According to GGA-PBEsol, a neutral Rh-on-Co antisite in RhCo (space group P-6m2) (under +2% of biaxial strain in the (0001) plane, 36-atom cell) has an average outward relaxation of the first-neighbor shell around the defect of 0.029 angstrom and a maximum host-atom displacement of 0.031 angstrom.
At the PBE+D3(BJ) level, phosphorus substituting for selenium (P_Se) in WTaS3Se (space group P3m1, #156) (1 out of 4) (remark: doubtful) shows a density of states within about 0.4 eV of the Fermi energy of 0.472 states/eV per atom.
At the PBEsol+D3 level, MgCdZnTe3 (space group P3m1) shows a harmonic mean of the directional hole effective masses of 0.215 m₀.
At the TPSS level, CoNiAl2 (space group P4/mmm, #123) shows a density of states within about 0.4 eV of the Fermi energy of 0.439 states/eV per atom, a spin polarization near EF of 18.23 % and a highest spin moment of any atom of 0.592 Bohr magnetons.
According to vdW-DF, a (1 1 0) slab of OsRuB4 (space group Pmm2, #25) (12.2 Å thick) has an E_vac − EF of 5.33 eV.
At the r²SCAN level, mercury substituting for indium (Hg_In) (site 2 of 2) in In2AlP3 (space group P3m1, #156) (Hg doping level: 25%) shows a theoretical gap between the highest occupied and lowest unoccupied levels of 0.000 eV.
According to PBE+D4, a (0001) slab of corundum-type gallium(III) oxide (6.7 Å thick) has an ionization potential of 7.18 eV.
At the HSE06@PBE level, a sheet of Hf3S4Se2 (space group Cm) (1 layer) shows a theoretical energy band gap of 1.67 eV.
At the GGA-PBE level, selenium substituting for phosphorus (Se_P) in Sc2PBr3 (space group P4/mmm, #123) (1 out of 4) shows a unit-cell parameter a of 5.404 angstrom, a lattice parameter c of 5.317 angstrom, an average distance from the dopant site to its 4 nearest neighbors of 2.848 angstrom and a ΔV/V (per-atom volumes) of 1.131 %.
At the MACE-MPA-0 (machine-learned potential) level, MoWFe2Ga4Ge4 (space group I-42m, #121) shows an average volume per atom of 15.6 Å3/atom.
At the MACE-MPA-0 (machine-learned potential) level, PdSi (palladium monosilicide) (space group P213, #198) shows an enthalpy of formation of -0.40 eV atom⁻¹. As measured, PdSi (Pnma) has a formation enthalpy of -57.8 kJ/mol.
According to LDA, a neutral As-on-Ga antisite (site 5 of 5) in InGa5As5Sb (space group P3m1) (36-atom cell) has a theoretical gap between the highest occupied and lowest unoccupied levels of 0.000 eV.
At the GGA-PBEsol level, Ti4CrWN6 (space group C2/m) (remark: doubtful: it includes the strain energy of another functional's geometry) shows a mixing energy relative to Ti2CrN3 and Ti2WN3 in the Immm structure of 2.803 meV atom⁻¹.
At the r²SCAN level, o-zirconium ruthenium phosphide shows a density of states within about 0.4 eV of the Fermi energy of 0.515 states/eV per atom.
According to MACE-MPA-0+D3(BJ) (machine-learned potential), a neutral boron monovacancy (V_B) in AlB2P3 (space group Cmc21, #36) (72 atoms per supercell, pure elements as reference) has a formation enthalpy of 1.85 eV.
According to GGA-PBEsol, a (0 1 0) slab of SrLaPd4As4 (space group C2/m, #12) (8.6 Å thick) has a mean NN distance of 2.601 angstrom, a slab thickness between the outermost nuclei of 6.920 angstrom and a shortest nearest-neighbor distance of 2.451 angstrom.
According to GGA-PBEsol, a (11-20) slab of VNbCN (space group P3m1, #156) (8.7 Å thick) has a density of states within about 0.2 eV of the Fermi energy of 0.709 states/eV per atom.
According to r2SCAN+SOC, phosphorus substituting for silicon (P_Si) (site 2 of 6) in SnGeSi3 (space group R3m, #160) (1 out of 18) (remark: doubtful) has a density of states within about 0.4 eV of the Fermi energy of 0.130 states/eV per atom.
According to GGA-PBEsol, the (001) surface of MnP-type PdGe (space group Pnma) (6.2 Å film) has a surface formation energy of 1.39 J/m2.
At the rVV10 level, a neutral selenium monovacancy (V_Se) (site 1 of 4) in TaWMo2Se8 (space group Pmm2, #25) (supercell of 24 atoms) shows a density of states within about 0.4 eV of the Fermi energy of 0.363 states/eV per atom.
According to LDA, the (0001) surface of hcp Rh (space group P63/mmc) (10.8 Å film) (remark: doubtful: it includes the strain energy of another functional's geometry) has a surface formation energy of 2.53 J/m2.
According to r²SCAN, Pb3SnS4 (space group Cmmm, #65) has an average volume per atom of 26.2 Å3/atom.
According to r²SCAN, a (1 0 0) slab of CaSb2 (calcium diantimonide) (space group Cmcm, #63) (11.4 Å thick) (remark: doubtful: it includes the strain energy of another functional's geometry) has a surface formation energy of 0.74 J/m2.
At the GGA-PBEsol level, carbon substituting for nitrogen (C_N) (site 4 of 4) in alpha-germanium nitride (1 out of 16) shows a theoretical widest DOS gap near the Fermi level EF of 1.072 eV and a theoretical gap between the highest occupied and lowest unoccupied levels of 0.860 eV.
At the GGA-PBE level, the (110) surface of LuTiN2 (space group P4/mmm) (6.7 Å film) shows an E_vac − EF of 2.25 eV.
According to HSE06@PBE, a free-standing 2D crystal of WO2 (tungsten dioxide) (space group R3m, #160) (layer count 4) (remark: doubtful: the step to a band edge, which was taken from another method's bands, may not hold here) has a theoretical energy band gap of 1.97 eV.
At the MACE-MPA-0 (machine-learned potential) level, Si3GeN4O2 (space group P1) shows a mixing energy relative to Si2N2O and Ge2N2O in the Cmc21 structure of 2.099 meV atom⁻¹.
At the vdW-DF level, Mn2RuGe (space group F-43m) (remark: doubtful) shows a magnetic moment of 0.50 Bohr magnetons per atom.
At the WC level, a (0 0 1) slab of fcc cobalt (3.5 Å thick) shows a magnetic moment of 1.80 Bohr magnetons per atom.
At the GGA-PBEsol level, a neutral cerium monovacancy (V_Ce) in CeNi2GaAs (space group I4mm, #107) (supercell of 25 atoms) shows an average outward relaxation of the first-neighbor shell around the defect of 0.010 angstrom and a maximum host-atom displacement of 0.216 angstrom.
According to r²SCAN, a neutral titanium monovacancy (V_Ti) in HfTiO4 (hafnium titanate) (space group P21/m, #11) (24 atoms per supercell, pure elements as reference) has a formation enthalpy of 13.36 eV.
At the GGA-PBEsol level, tin substituting for arsenic (Sn_As) (next to 3 Se and 3 Te) in As3SbSe3Te3 (space group P1, #1) (1 out of 9) shows a unit-cell parameter a of 3.967 angstrom, a length of lattice vector b of 6.908 angstrom, a lattice parameter c of 9.839 angstrom, an average distance from the dopant site to its 6 nearest neighbors of 2.972 angstrom and a ΔV/V (per-atom volumes) of 0.340 %.